First-principles data

Task: estimate the DFT (r2SCAN) result for ThMnCu$_4$ (space group F$\bar{4}$3m).
Answer: average volume per atom 16 Å^3/atom

Q: What does DFT (r2SCAN) give for the (110) surface plane of NbOsBe$_2$ (space group Fm$\bar{3}$m) (remark: perhaps lowered by a distortion)?
A: The E$_{surf}$ is 2.4 J/m^2.

Q: What does DFT (r2SCAN) give for KInNb$_2$B$_4$O$_{12}$ (space group Pc)?
A: The net spin moment is 0.0 Bohr magnetons per atom.

Q: What does DFT (r2SCAN) give for BaSrGeO$_4$ (space group P2$_1$2$_1$2$_1$)?
A: The E$_f$ is -2.7 eV per atom.